Simulation summary

We ran Slack's formula on r2SCAN's elastic constants on double perovskite Ba$_2$ScTaO$_6$ (Fm-3m, no. 225) and found that its lattice thermal conductivity at 300 K from the Slack model is 22.52 W/mK. When ZnBeTe2 (I-42d) is calculated with Slack's formula on r2SCAN+rVV10's elastic constants, the lattice thermal conductivity at 300 K from the Slack model is 5.72 W/mK. We ran Slack's formula on r2SCAN's elastic constants on Zn2TeO5 (C2/c) and found that its lattice thermal conductivity at 300 K from the Slack model is 1.8 W/mK. We ran Slack's formula on r2SCAN's elastic constants on ZnAlON (P3m1) and found that its lattice thermal conductivity at 300 K from the Slack model is 24.4 W/mK. When Cu$_2$NiTeO$_6$ (I2$_1$2$_1$2$_1$, no. 24) is calculated with Slack's formula on r2SCAN+U's elastic constants, the lattice thermal conductivity at 300 K from the Slack model is 2.4 W/mK. We ran Slack's formula on r2SCAN's elastic constants on chalcopyrite cadmium silicon diarsenide and found that its lattice thermal conductivity at 300 K from the Slack model is 5.3 W/mK. We ran Slack's formula on r2SCAN's elastic constants on La$_2$B$_4$O$_9$ (P-1, no. 2) and found that its lattice thermal conductivity at 300 K from the Slack model is 5.6 W/mK. When β-distrontium silicate is calculated with Slack's formula on r2SCAN's elastic constants, the lattice thermal conductivity at 300 K from the Slack model is 3.81 W/mK. When BaMnTeO6 (P312) is calculated with Slack's formula on r2SCAN's elastic constants, the lattice thermal conductivity at 300 K from the Slack model is 5.2 W/mK. When YInS$_3$ (Pnma, no. 62) is calculated with Slack's formula on r2SCAN's elastic constants, the lattice thermal conductivity at 300 K from the Slack model is 3.0 W/mK. We ran Slack's formula on r2SCAN+U's elastic constants on lithium nickel vanadate (P4$_3$22, no. 95) and found that its lattice thermal conductivity at 300 K from the Slack model is 6.14 W/mK. When OsAl2 (I4/mmm) is calculated with Slack's formula on r2SCAN's elastic constants, the lattice thermal conductivity at 300 K from the Slack model is 104.0 W/mK.